At the transition-state theory on optB88-vdW//r²SCAN+rVV10 level, the reaction Mo(CO)6 → Mo(CO)5* + CO at a full inhibitor layer of HCOOH (bound by HCOOH + OH* → CHO2* + H2O; 4.1 per nm²), less one molecule per cell, on amorphous SiO2 with 4.1 OH per nm² (1.45 nm² cell, gas at 10 Pa) (remark: not checked against measurements; one patch of a glass that a learned potential made; the slab has a lower form; with estimated vibrations) shows a log10 of the net rate per site in s⁻¹, ignoring competing reactions (150 °C) of -10.6, a log10 of the net rate per site in s⁻¹, ignoring competing reactions (250 °C) of -8.5 and a log10 of the net rate per site in s⁻¹, ignoring competing reactions (350 °C) of -7.1.

According to HSE06 on r²SCAN geometries, an O atom (bonded to 3 Ga and 1 Zn at 1.88 to 2.22 Å) in amorphous In-Ga-Zn oxide (In:Ga:Zn = 1:3:2) (defect-free, quenched sample 2) (remark: such values missed their lab check; a learned potential made the glass) has a quadrupole coupling C_Q of ¹⁷O of -3.06 MHz.

At the r²SCAN+rVV10 level, the reaction [C4H9S]* + Hf(NMe2)4 → NMe2* + [C4H9S]Hf(NMe2)3 (Hf(NMe2)4 = tetrakis(dimethylamido)hafnium) at a full inhibitor layer of butanethiol (bound by BuSH + OH* → C4H9S* + H2O; 5.2 per nm²) on amorphous InGaZnO4 with 6.9 OH per nm² (1.16 nm² cell) (remark: not checked against measurements; one patch of a glass that a learned potential made; the slab has a lower form) shows a reaction energy (from the separated reactants to the adsorbed products) of 0.25 eV.

According to RPBE//rev-vdW-DF2, the reaction Ir(Cp)* → Ir* + (Cp)* on Ir(111) precovered with 5.8 O per nm² (surface cell area 1.03 nm²) (remark: this method puts whole depositions too far uphill) has a reaction energy (each species adsorbed separately) of 1.03 eV.